crystal  symmetry  theory  remark  net magnetization [Bohr magnetons per atom]
LaNa2O9RuTi2  P-3c1, no. 165  r2SCAN+U  -  0.0
BiPtS3  P4/nmm, no. 129  r2SCAN+rVV10  -  0.0
Ag2O6SbTa  Imma, no. 74  r2SCAN+rVV10  -  0.0
B3Pd  C2/m, no. 12  r2SCAN  -  0.0
Sc6Ge  P63/m  r2SCAN  the magnetic order is undecided  0.2
MoNa2O6Tc  Fm-3m, no. 225  r2SCAN+U  -  0.0
PSr4Ta  P21/m, no. 11  r2SCAN  the magnetic order is undecided  0.0
Hf2Ti5  R-3m  PBEsol  -  0.0
BiF7Ru  P212121, no. 19  r2SCAN+rVV10  the magnetic order is undecided  0.0
O4SeSn2  P-3m1, no. 164  r2SCAN+rVV10  the magnetic order is undecided  0.1
Fe3OsY2  R-3m, no. 166  r2SCAN  the magnetic order is undecided  0.0
Nb3Ag5  P21/m  r2SCAN  -  0.0
(CH4ON2)2(As4O6)  P42/nmc, no. 137  HSE06+D3  -  0.0
GaGe2Ru3  P4/mmm, no. 123  r2SCAN  -  0.0
B2Ta7  Pmc21, no. 26  r2SCAN  -  0.0
BaZr(BO3)2  R-3c  r2SCAN+rVV10  -  0.0